Calculated properties

According to r2SCAN, molybdenum at the symmetric [-111] tilt boundary Σ7 (321) of fcc rhodium (substitutional solute on the Rh site, 1.23 atoms nm⁻²) (remark: the solute's site lies off the boundary plane) has a shortest Mo-Rh contact of 2.58 Å, a Bader charge qB of the Mo impurity of 1.08 e and an expansion normal to the boundary relative to the clean boundary of 0.01 Å.